Ga₃SeS₂ (Cm, No. 8), sheet, number of layers: 1
functional: DFT (LDA)
remark: doubtful
electron affinity: 3.77 eV

Ba₄Ni (Fdd2, No. 43), neutral nickel vacancy defect, nickel-rich, 30 atoms/cell
functional: DFT-HSE06
remark: doubtful: it includes the strain energy of another functional's geometry
formation energy E_f: 0.03 eV

RbLi₂SbBr₆ (R3̄, No. 148), (112̄0) face, 10.3 Å thick film
functional: EV93
electron affinity: 3.40 eV

Sc₅TiAs₆ (C2/m, No. 12), (010) face, 11.4 Å thick film
functional: DFT-r2SCAN
surface energy per unit area: 1.42 J/m2

AgCuAu₂Sn₂ (Cmme, No. 67), (010) face, 19.9 Å thick film
functional: DFT (LDA)
remark: doubtful: it includes the strain energy of another functional's geometry
surface energy per unit area: 1.05 J/m2

Ga₃B₂P₅ (R3m, No. 160), neutral boron vacancy defect (site 2 of 2), 30-site supercell, all Δμ = 0 relative to the elemental phases
functional: DFT-HSE06
remark: doubtful: it includes the strain energy of another functional's geometry
formation energy E_f: 2.17 eV

AlInCu (Ima2, No. 46)
functional: WC
computed E_gap: 0.00 eV

CaInBr3, (010) film, about 14 Å thick
functional: DFT-HSE06
computed direct band gap: 3.790 eV